## hexagonal Hf4SnAsN2 (P-6m2), neutral nitrogen vacancy defect, pure-element reservoirs, 32-atom supercell
DFT (PBEsol) results
remark: doubtful
ΔE_f: 4.12 eV

## Ti4NbN4 (I4/m), neutral Nb vacancy, 36-atom cell, from the pure elements
DFT (PBEsol) results
ΔE_f: 2.18 eV

## triclinic Ge8SSe6Te (P1), neutral selenium vacancy defect (site 1 of 6), pure-element reservoirs, 32-atom supercell
DFT (PBEsol) results
remark: doubtful
ΔE_f: 2.08 eV

## La4SnSb2 (I-42d), neutral Sn-on-Sb antisite, 28-atom cell, from the pure elements
DFT (r2SCAN) results
ΔE_f: 0.94 eV

## tetragonal BaMg2PtSi (I4mm), neutral platinum vacancy defect, pure-element reservoirs, 25-atom supercell
DFT (PBEsol) results
ΔE_f: 2.14 eV

## Ru2Rh3CoAl6 (I4/mmm), neutral Ru-on-Al antisite (next to 2 Co, 4 Rh and 2 Ru), 24-atom cell, from the pure elements
DFT (PBEsol) results
ΔE_f: 3.13 eV

## rhombohedral Ba2Pd6GeAs (R-3m), neutral interstitial boron atom, pure-element reservoirs, 30-atom supercell
PET-OMAD-S (machine-learned potential) results
ΔE_f: 1.24 eV

## cubic FeSeS (P213), neutral interstitial hydrogen atom, pure-element reservoirs, 24-atom supercell
LAK results
remark: doubtful: it includes the strain energy of another functional's geometry
ΔE_f: 2.26 eV

## orthorhombic HfWMo2Si8 (Cmmm), neutral molybdenum vacancy defect, pure-element reservoirs, 24-atom supercell
SOGGA results
remark: doubtful: it includes the strain energy of another functional's geometry
ΔE_f: 4.55 eV

## monoclinic In3AlP3Sb (Cm), neutral interstitial hydrogen atom, pure-element reservoirs, 32-atom supercell
r²SCAN+rVV10 results
remark: doubtful
ΔE_f: 1.52 eV

## orthorhombic ScGaAlN3 (Cmc21), neutral interstitial hydrogen atom, pure-element reservoirs, 24-atom supercell
MACE-MPA-0 (machine-learned potential) results
ΔE_f: 0.60 eV

## orthorhombic LaIrZn (Pnma), neutral lanthanum-on-iridium antisite defect, pure-element reservoirs, 24-atom supercell
r²SCAN+SOC results
remark: doubtful: it includes the strain energy of another functional's geometry
ΔE_f: 2.99 eV

## tetragonal Ti5Pd3 (P4/mmm), neutral palladium vacancy defect (site 2 of 2), 32-atom supercell, Ti-rich conditions
r²SCAN+SOC results
ΔE_f: 1.29 eV

## orthorhombic Ta2O5 (Cmcm), neutral interstitial hydrogen atom, 42-atom supercell, O-rich conditions
MACE-MPA-0 (machine-learned potential) results
ΔE_f: -1.24 eV

## rhombohedral SnGe13 (R3m), neutral germanium vacancy defect (site 13 of 13), 42-atom supercell, Sn-rich conditions
hybrid DFT (HSE06) results
remark: doubtful: the cell isn't fully relaxed
ΔE_f: 1.36 eV

## tetragonal Mg2ScPd3 (P4/mmm), neutral palladium vacancy defect (next to 4 Mg, 6 Pd and 4 Sc), pure-element reservoirs, 24-atom supercell
DFT (LDA) results
remark: doubtful: it includes the strain energy of another functional's geometry
ΔE_f: 2.12 eV